Computed values

* Pt-Ag-Zn compound Pt2AgZn in P4/mmm, external pressure of 6 GPa: HISS average volume per atom 14.7 Å^3/atom
* magnesium bismuth oxide MgBi2O6 in P4_2/mnm, (001) plane strained biaxially by -1%: LDA average volume per atom 12.5 Å^3/atom